[r2SCAN meta-GGA] enargite-type Cu3PSe4: density = 5.47 g/cm³, energy above competing phases = -18 meV/atom, cohesive energy = 3.35 eV/atom
[r2SCAN meta-GGA] Cd3In3As2PSe3 [P3m1]: density = 5.40 g/cm³, energy above competing phases = 18 meV/atom, cohesive energy = 2.82 eV/atom
[vdW-DF-cx] KNaBaBi3ReO13 [P-3, #147]: density = 6.09 g/cm³, energy above competing phases = 33 meV/atom
[r²SCAN+rVV10] LiGeO2F [Pnma, #62]: density = 4.78 g/cm³, cohesive energy = 4.79 eV/atom
[r2SCAN meta-GGA] ScMnCo [Cmcm]: density = 5.80 g/cm³, energy above competing phases = 19 meV/atom, cohesive energy = 4.21 eV/atom, states at Fermi level = 0.62 per eV per atom
[r²SCAN+rVV10] Sc2GeSe4 [Fd-3m, #227]: density = 4.45 g/cm³, energy above competing phases = 88 meV/atom, cohesive energy = 4.71 eV/atom
[r2SCAN meta-GGA] Ge5As4 [C2/m, #12]: density = 2.94 g/cm³, energy above competing phases = 17 meV/atom, cohesive energy = 3.47 eV/atom
[r2SCAN meta-GGA] NbCuAg [P4/nmm]: density = 9.37 g/cm³, energy above competing phases = 68 meV/atom, cohesive energy = 4.33 eV/atom, states at Fermi level = 0.48 per eV per atom
[r²SCAN+rVV10] potassium thallium tin sulfide (K3TlSnS4) [P-43n, #218]: density = 3.49 g/cm³, energy above competing phases = 22 meV/atom, cohesive energy = 3.37 eV/atom
[r2SCAN meta-GGA] Na2Mo2O7 [C2/m]: density = 3.36 g/cm³, cohesive energy = 5.21 eV/atom [experiment: Na2Mo2O7 (orthorhombic, Cmce): density 3.53 g/cm³]
[r²SCAN+rVV10] ordered ScSb0.25As0.75 [Pm-3m, #221]: density = 5.05 g/cm³, energy above competing phases = 55 meV/atom, cohesive energy = 5.03 eV/atom, states at Fermi level = 0.12 per eV per atom
[r2SCAN meta-GGA] α-MnAs: density = 6.22 g/cm³, energy above competing phases = -66 meV/atom, cohesive energy = 3.50 eV/atom, states at Fermi level = 0.40 per eV per atom [experiment: density 6.18 g/cm³]
[r²SCAN+rVV10] gallium chromium telluride (GaCr14Te28) [P-3, #147]: density = 6.49 g/cm³, energy above competing phases = 30 meV/atom, cohesive energy = 3.29 eV/atom, states at Fermi level = 0.37 per eV per atom
[r²SCAN+rVV10] NaTbMgZr2B5 [R-3m, #166]: density = 5.03 g/cm³, energy above competing phases = 41 meV/atom, states at Fermi level = 0.26 per eV per atom
[r²SCAN+rVV10] silver bismuth sulfide (AgBiS2) [P-3m1, #164], non-spin-polarized: density = 6.58 g/cm³, cohesive energy = 3.25 eV/atom, states at Fermi level = 0.163 per eV per atom [experiment: AgBiS2 (matildite, P-3m1): density 6.9 g/cm³ (measured density)]
[rev-vdW-DF2] PtRhSe2Cl2 [P21/m]: density = 6.74 g/cm³, energy above competing phases = 37 meV/atom, states at Fermi level = 0.18 per eV per atom